- regular In-O bond near the interface of amorphous Al₂O₃ on bixbyite In₂O₃(001), 0.6 Å into the bixbyite In2O3 from interface 2, total charge 0, reaction: In-O + H2O → In-OH + H-O: RPBE (remark: one path at one site in one model; not checked against measurements) ETS − E(site⁰) − E(H₂O, gas) 2.25 eV, final-state energy relative to the isolated neutral site and gas-phase H₂O 1.97 eV
- free-standing (110) slab of tetragonal (P42/nmc) Hf₀.₅Zr₀.₅O₂ with 2 cation layers, indexed on a 3.6 × 3.6 × 5.2 Å cell, Hf and Zr in alternate planes, with 2 × (O replaced by 2 F) on each face per 26 Å² cell: r2SCAN+rVV10 (remark: not checked against measurements) ΔE_bulk of the parent phase relative to the m-phase (P21/c) 94.9 meV per cation